Calculated properties

reaction Mo(CH3C(CH2)(CH3)N)((CH3)3CN)Cl2* → Mo((CH3)3CN)Cl2* + CH3C(CH2)(CH3)N* on Mo(110)
functional: RPBE//rev-vdW-DF2
remark: this method puts whole depositions too far uphill; a bond is so stretched that an adsorbate may be little more than its pieces
reaction energy (each species adsorbed separately): -0.44 eV

Cu$_2$O(100) slab with 5.6 bridge-bonded OH per nm² (native Cu oxide model), reaction O-H* + Si(nPr)(OMe)3 → O-Si(nPr)(OMe)2* + MeOH (Si(nPr)(OMe)3 = trimethoxy(propyl)silane), cell footprint 1.43 nm²
functional: r²SCAN+rVV10
remark: not checked against measurements
reaction energy (from the separated reactants to the adsorbed products): -1.45 eV
reaction energy (from the separated reactants to the separated products): -0.81 eV
desorption energy of the gaseous product: 0.64 eV

the reaction Si(CH3)2(OC(CF3)(CHC(CF3)(O)))* → Si(CH3)(OC(CF3)(CHC(CF3)(O)))* + CH3* on Ru(0001)
functional: r²SCAN+rVV10//rev-vdW-DF2
remark: not checked against measurements
reaction energy (each species adsorbed separately): -0.51 eV

clean Ge(001) 2×1, reaction Sb (second layer) + Ge (top layer) → Sb (top layer) + Ge (second layer) (direct exchange between the top two layers; the two bonded atoms swap places directly, with no adatom or vacancy to help), cell cross-section 2.56 nm² parallel to the surface
functional: rev-vdW-DF2//r²SCAN+rVV10
remark: not checked against measurements; a bare dimer is flat rather than buckled in some state; the reference surface relaxed to a lower form
reaction energy: -0.51 eV